Crystal; Space group; Case; Functional; Result
NaBaOsH7; C222_1, no. 20; -; GGA-PBEsol; formation energy -0.4 eV per atom
Tl2IBr; Cmcm; -; r²SCAN+rVV10; "density-of-states mass of the electrons 0.63 mₑ; electron mass in the lightest direction 0.40 mₑ; electron mass in the heaviest direction 0.43 mₑ; electrons' distance to the next band at their edge 0.46 eV; density-of-states mass of the holes 1.13 mₑ; hole mass in the lightest direction 0.29 mₑ"
GaSiTe; R-3m; -; r²SCAN+rVV10; formation energy -0.3 eV per atom
LiZnIn; P6_3/mmc, no. 194; -; r²SCAN; net magnetic moment 0.0 μB per atom
MnGe3Te4; R3m, no. 160; -; r²SCAN+rVV10; mean electron effective mass 0.25 electron masses
K2RhInH6; Fm-3m, no. 225; carriers: electrons; a calculation of masses (PBEsol's bands fitted to HSE06's, without spin-orbit coupling); least vertical distance from the electrons' band to the next, near its edge, in HSE06 0.00 eV
ThOsBe; I41md; -; r²SCAN+rVV10; "density 12.85 g/cm³; cohesive energy 6.52 eV/atom; states at Fermi level 0.143 per eV per atom"
CsYZnTe3; Cmcm, no. 63; -; r²SCAN+rVV10; "hole mass in the heaviest direction 2.41 mₑ; holes' distance to the next band at their edge 0.19 eV; electrons' least distance to the next band, among the states near their edge 0.21 eV; holes' least distance to the next band, among the states near their edge 0.13 eV"